[PW91] MoRu (P-6m2, #187): density of states within about 0.2 eV of the Fermi level = 0.927 states/eV per atom, mean Fermi velocity = 4.960 10⁵ m/s
[DFT-LDA] GaAlPAs (Pmm2), neutral P vacancy (site 3 of 3), 24-atom cell (remark: doubtful: the cells may differ in a second way, such as a distortion that only some of them made, so their differences needn't come from the stated change): calculated widest gap near the Fermi level = 0.517 eV
[DFT (PBEsol)] Zr4Al2CN (P-3m1, #164), substitutional boron on the carbon site (BC), 1 out of 4: substitution energy = 1.30 eV
[PET-OMAD-S (machine-learned potential)] NbMo5 (Cmmm, #65): volume = 15.7 Å³/atom
[HSE03] HfZrO4 (Pc): calculated band gap = 5.11 eV
[DFT (PBE)] Hf2TaNbC4 (P2/m), B substituting for C (next to 3 Hf, 1 Nb and 2 Ta), 25% B: density of states within about 0.4 eV of the Fermi level = 0.262 states/eV per atom
[DFT (PBE)] InAlN2 (Pmn21) (remark: doubtful): mean electronic relative permittivity = 6.355, long-wavelength refractive index (mean over directions) = 2.521
[DFT-LDA] Si2P2O (Cmc21), (010) surface, 12.7 Å film: ionization energy = 5.21 eV
[EAM (force field)] FeCo2Pd2 (C2/m, #12): bulk modulus = 179 GPa
[DFT (PBEsol)] TiSiC2 (P3m1, #156): energy of formation = -0.14 eV/atom
[PBE+rVV10L] PtNiSi2 (Pmc21, #26) (remark: doubtful: it includes the strain energy of another functional's geometry): energy of formation = -0.60 eV/atom
[RPBE] ZrTaC2 (R-3m, #166), substitutional nitrogen on the carbon site (NC), 1 out of 14 (remark: doubtful: it includes the strain energy of another functional's geometry): substitution energy = -1.33 eV
[WC] PdZnAl4 (R-3m, #166), neutral palladium monovacancy (VPd), supercell of 24 atoms: density of states within about 0.4 eV of the Fermi level = 0.332 states/eV per atom
[DFT (PBE)] Sr2CaMgC4O12 (Pm): bulk modulus = 68 GPa
[DFT (PBEsol)] ordered In0.5Ga0.5AlSe3 (R3, #146), neutral selenium monovacancy (VSe) (site 1 of 2), supercell of 30 atoms: calculated widest gap near the Fermi level = 0.619 eV, calculated gap between filled and empty levels = 0.619 eV
[DFT-LDA] TiTaCoAl3(010) slab (Amm2, #38), film thickness 3.8 Å: work function = 3.81 eV
[DFT-LDA] β-silicon nitride, neutral interstitial hydrogen (H_i), supercell of 28 atoms (remark: doubtful): net spin moment of the cell = 0.001 μB, largest spin moment on one atom = 0.000 μB
[DFT (PBE)] Ru5Rh (Pmm2), Ag substituting for Rh, 25% Ag: density of states within about 0.4 eV of the Fermi level = 0.955 states/eV per atom
[DFT (PBEsol)] ordered Mg0.5Cd0.5S0.5Se0.5 (P3m1, #156), neutral magnesium monovacancy (VMg), supercell of 36 atoms: mean outward shift of the defect site's first shell of neighbours = -0.137 Å, largest shift of a host atom = 0.141 Å
[PET-OMat-S (machine-learned potential)] Ca6SiGeN2 (Fm-3m): volume = 22.3 Å³/atom
[r2SCAN meta-GGA] TaVN2 (P3), neutral Ta-on-V antisite (site 1 of 3), 36-atom cell, from the pure elements: defect formation energy = -0.30 eV
[r2SCAN+SOC] LaSH (P4/nmm), (100) surface, 12.2 Å film: electron affinity = 2.88 eV
[DFT (PBE)] Zn15P2S13 (P1), far pair (remark: doubtful): interaction energy of the pair (negative for attraction) = -0.099 eV
[GFN1-xTB (tight binding)] Nb5TeSeS2 (Cm, #8): volume = 17.2 Å³/atom